Calculated properties

crystal & space group & case & method & remark & result \\
\hline
Ag2Cu & P3m1 & In substituting for Ag (site 6 of 6), 1 in 24 & GAM & - & N(E) within ~0.4 eV of E$_{F}$ 0.292 states/eV per atom \\
Ti$_{6}$IrPd & Pm-3 & - & r2SCAN meta-GGA & - & lattice constant a 5.018 Å \\
RbKMgSnTe4 & I222 & - & SCAN & doubtful: it includes the strain energy of another functional's geometry & mixing enthalpy with respect to I-42m K$_{2}$MgSnTe$_{4}$ and I-42m Rb$_{2}$MgSnTe$_{4}$ 2.270 meV per atom \\
Na$_{3}$NbS$_{2}$Se$_{2}$ & Fmm2 & P atom occupying a Se lattice site (PSe), 1 in 8 & r2SCAN meta-GGA & doubtful: it includes the strain energy of another functional's geometry & ΔE$_{sub}$ 2.80 eV \\
VCd$_{3}$Ga$_{3}$ & R-3m & - & HSEsol & - & N(E) within ~0.4 eV of E$_{F}$ 0.297 states/eV per atom; Voigt–Reuss–Hill shear modulus 47.83 GPa; Young's modulus (Voigt–Reuss–Hill average) 122.7 GPa; elastic constant C$_{11}$ 192.0 GPa; elastic constant C$_{12}$ 67.13 GPa; elastic constant C$_{13}$ 47.20 GPa \\
MgZr$_{2}$Ir$_{3}$ & P4/mmm & Ni atom occupying an Ir lattice site (NiIr) (next to 6 Ir, 4 Mg and 4 Zr), 1 in 12 & r2SCAN meta-GGA & - & lattice constant a 3.315 Å; lattice parameter c 9.252 Å; mean distance between the dopant and its 14 nearest neighbours 2.962 Å; change in average atomic volume -0.437 % \\
(11-20)-oriented Ba$_{2}$Pt$_{6}$SiAs surface & R-3m & 13.4 Å film & rev-vdW-DF2 & - & calculated VBM–CBM gap 0.00 eV \\
Mg6GaSn & P4/mmm & neutral Ga-on-Mg antisite (next to 4 Ga and 8 Mg), 32-atom cell & r2SCAN meta-GGA & - & average displacement of first-nearest-neighbor atoms away from the defect site -0.031 Å; maximum atomic displacement in the host lattice 0.084 Å \\
GaScMgSe4 & P222 & - & LAK & - & harmonic mean of the directional hole effective masses 1.307 mₑ; mixing enthalpy with respect to P-42m MgSc$_{2}$Se$_{4}$ and P-42m MgGa$_{2}$Se$_{4}$ 16.85 meV per atom \\
(110)-oriented Ir$_{2}$Co$_{3}$ surface & I4/mmm & 3.7 Å film & HSE06 hybrid DFT & - & N(E) within ~0.2 eV of E$_{F}$ 0.380 states/eV per atom; spin polarization near E$_{F}$ -8.53 %; maximum atom-resolved spin moment 2.198 μ_B \\
gamma′-Pt$_{3}$Al & - & - & r2SCAN+D3(BJ) & - & N(E) within ~0.4 eV of E$_{F}$ 0.573 states/eV per atom \\
(001)-oriented Mg$_{2}$GeSi$_{2}$O$_{8}$ surface & C2/m & 15.2 Å film & r2SCAN meta-GGA & - & E$_{vac}$ − E$_{VBM}$ 6.92 eV \\
(100)-oriented Ta$_{7}$Nb surface & I4/mmm & 4.6 Å film & r2SCAN meta-GGA & - & N(E) within ~0.2 eV of E$_{F}$ 1.408 states/eV per atom \\
Pb$_{4}$SnZnTe$_{6}$ & P1 & neutral Pb vacancy defect (VPb) (site 2 of 4), 36-atom cell & GGA-PBEsol & - & calculated maximum gap around the Fermi energy 0.257 eV; calculated gap between the highest occupied and lowest unoccupied levels 0.000 eV \\
GeSi6C & R3m & (11-20) surface, 7.4 Å film & PET-OMat-S (machine-learned potential) & - & specific surface energy 1.21 J/m2 \\
(001)-oriented Pt$_{2}$Cu surface & Cmcm & 9.7 Å film & GGA-PBEsol & - & N(E) within ~0.2 eV of E$_{F}$ 1.071 states/eV per atom \\
CsKNa$_{2}$TeSe & Pm & - & MACE-MPA-0 (machine-learned potential) & - & bulk modulus 17 GPa \\
(001)-oriented Au$_{4}$Cu surface & I4/mmm & 9.7 Å film & r2SCAN meta-GGA & - & N(E) within ~0.2 eV of E$_{F}$ 0.264 states/eV per atom \\
RbTl$_{2}$NbSe$_{4}$ & I-42m & - & GGA-PBEsol & - & average volume per atom 31.1 Å³ per atom \\
Sr$_{2}$H$_{3}$B$_{5}$O$_{11}$ & C2 & neutral H vacancy defect (VH) (1-fold site), 42-atom cell & AK13 & - & total magnetization of the cell 1 μ_B; maximum atom-resolved spin moment 0.754 μ_B \\
TaMo3Se7Cl & Cm & far pair & optB88-vdW & - & N(E) within ~0.4 eV of E$_{F}$ 0.321 states/eV per atom \\
Li$_{2}$TeCl$_{6}$ & P-31m & sheet, 1 layer & PBEsol+D3(BJ) & - & E$_{vac}$ − E$_{VBM}$ 7.26 eV \\
RuNi$_{2}$Al$_{3}$ & P-3m1 & - & r2SCAN meta-GGA & - & lattice constant a 4.105 Å; lattice parameter c 5.053 Å \\
GeClBr & Pmn2$_{1}$ & - & rev-vdW-DF2 & - & calculated maximum gap around the Fermi energy 1.999 eV; calculated gap between the highest occupied and lowest unoccupied levels 1.999 eV \\